Computed values

According to r2SCAN+D3(BJ)+SOC, Zn$_3$Ge (Pm-3m, no. 221) (remark: doubtful) has a mean Fermi velocity of 13.47 10⁵ m/s. At the optB86b-vdW level, L12 Pt3Ag (Pm-3m) (remark: doubtful) shows a mean Fermi velocity of 3.905 10⁵ m/s.